Simulation summary

Pd, (001) film, about 10 Å thick, with Cu for the outermost Pd
functional: DFT-PBEsol
average nearest-neighbor distance: 2.595 Å
thickness d from the bottommost to the topmost atom: 7.301 Å
nearest-neighbour separation between a substitutional atom and the host film: 2.559 Å

zinc-blende GaBi, (110) face, 13.4 Å slab
functional: DFT-PBEsol
average nearest-neighbor distance: 2.733 Å
film thickness t from the outermost nuclear positions: 11.80 Å
separation of the closest pair of atoms: 2.720 Å

MoMn [#65], (100) face, 10.9 Å slab
functional: DFT-PBE
average nearest-neighbor distance: 2.545 Å
film thickness t from the outermost nuclear positions: 9.474 Å
separation of the closest pair of atoms: 2.458 Å

ordered Ge0.5Si0.5CrTe3 [#146], sheet, 1-layer slab
functional: PBE+D3(BJ)
average nearest-neighbor distance: 2.556 Å
thickness d from the bottommost to the topmost atom: 3.455 Å
unit-cell parameter a: 6.771 Å

Nb2As3P [C2/m], (100) surface, 9.2 Å film
functional: DFT-PBE
average nearest-neighbor distance: 2.637 Å
film thickness t from the outermost nuclear positions: 7.521 Å
separation of the closest pair of atoms: 2.556 Å

ThB12 [#225], (001) face, 7.6 Å slab
functional: DFT (r2SCAN)
average nearest-neighbor distance: 1.763 Å
film thickness t from the outermost nuclear positions: 5.899 Å
separation of the closest pair of atoms: 1.664 Å

NiAgAl2 [#160], (11-20) face, 4.3 Å slab
functional: DFT-PBE
average nearest-neighbor distance: 2.532 Å
film thickness t from the outermost nuclear positions: 2.960 Å
separation of the closest pair of atoms: 2.335 Å

VNbN2 [#36], (110) face, 3.9 Å slab
functional: DFT-PBEsol
average nearest-neighbor distance: 2.002 Å
film thickness t from the outermost nuclear positions: 2.827 Å
separation of the closest pair of atoms: 2.002 Å

ZrSiC2 [P3m1], (11-20) surface, 6.6 Å film
functional: DFT-PBEsol
remark: doubtful: the cells may differ in a second way, such as a distortion that only some of them made, so their differences needn't come from the stated change
average nearest-neighbor distance: 1.935 Å
film thickness t from the outermost nuclear positions: 5.018 Å
separation of the closest pair of atoms: 1.770 Å

rock-salt PbTe [Fm-3m], (001) surface, 16.1 Å film
functional: DFT-PBEsol
average nearest-neighbor distance: 3.105 Å
film thickness t from the outermost nuclear positions: 12.83 Å
separation of the closest pair of atoms: 3.044 Å

GeBiTe2 [P2/m], (110) surface, 12.3 Å film
functional: DFT-PBEsol
average nearest-neighbor distance: 2.867 Å
film thickness t from the outermost nuclear positions: 9.636 Å
separation of the closest pair of atoms: 2.734 Å

MoSi2-type Hf2Cu, (001) face, 5.5 Å slab
functional: DFT-PBEsol
average nearest-neighbor distance: 2.712 Å
film thickness t from the outermost nuclear positions: 3.122 Å
separation of the closest pair of atoms: 2.712 Å

RuCo2 [#164], (0001) face, 18.7 Å slab
functional: DFT-PBE
average nearest-neighbor distance: 2.511 Å
film thickness t from the outermost nuclear positions: 16.59 Å
separation of the closest pair of atoms: 2.466 Å

Fe3Si [#221], (111) face, 8.3 Å slab
functional: DFT-PBE
average nearest-neighbor distance: 2.509 Å
film thickness t from the outermost nuclear positions: 6.419 Å
separation of the closest pair of atoms: 2.504 Å

ordered Mg0.5Zn0.5O [#166], (11-20) face, 7.6 Å slab
functional: DFT-PBE
average nearest-neighbor distance: 2.056 Å
film thickness t from the outermost nuclear positions: 5.994 Å
separation of the closest pair of atoms: 2.001 Å

Li2ScBiS4 [#12], (010) face, 9.5 Å slab
functional: DFT-PBE
average nearest-neighbor distance: 2.485 Å
film thickness t from the outermost nuclear positions: 8.096 Å
separation of the closest pair of atoms: 2.325 Å

ordered AlP0.5As0.5 [#156], (11-20) face, 7.9 Å slab
functional: DFT-PBE
average nearest-neighbor distance: 2.371 Å
film thickness t from the outermost nuclear positions: 6.571 Å
separation of the closest pair of atoms: 2.318 Å

CaF2 [Pnma], (001) surface, 10.4 Å film
functional: DFT-PBEsol
average nearest-neighbor distance: 2.252 Å
film thickness t from the outermost nuclear positions: 9.354 Å
separation of the closest pair of atoms: 2.207 Å

Sn2PbGe3Se6, sheet
functional: DFT-PBEsol
average nearest-neighbor distance: 2.609 Å
thickness d from the bottommost to the topmost atom: 2.766 Å
unit-cell parameter a: 5.915 Å
unit-cell parameter b: 9.208 Å
mean interatomic distance between tin and its 5 nearest neighbouring atoms: 2.894 Å
mean interatomic distance between lead and its 5 nearest neighbouring atoms: 2.941 Å

MgAgAs-type YAuPb, (110) face, 11.9 Å slab
functional: DFT-PBEsol
average nearest-neighbor distance: 2.882 Å
film thickness t from the outermost nuclear positions: 10.19 Å
separation of the closest pair of atoms: 2.794 Å

TiNiGe2 [#31], (100) face, 3.9 Å slab
functional: DFT (r2SCAN)
average nearest-neighbor distance: 2.439 Å
film thickness t from the outermost nuclear positions: 2.886 Å
separation of the closest pair of atoms: 2.393 Å

Ga [#64], (010) face, 3.9 Å slab
functional: DFT-PBE
average nearest-neighbor distance: 2.701 Å
film thickness t from the outermost nuclear positions: 1.412 Å
separation of the closest pair of atoms: 2.701 Å

ordered InSe0.5S0.5 [#186], sheet, 2 ML
functional: PBE+D3(BJ)
average nearest-neighbor distance: 2.596 Å
thickness d from the bottommost to the topmost atom: 13.53 Å
mean interlayer spacing ⟨d⟩: 8.249 Å

Ni3Sn-type Mg0.75Cd0.25, (0001) face, 12.7 Å slab
functional: DFT-PBE
average nearest-neighbor distance: 3.128 Å
film thickness t from the outermost nuclear positions: 10.46 Å
separation of the closest pair of atoms: 3.119 Å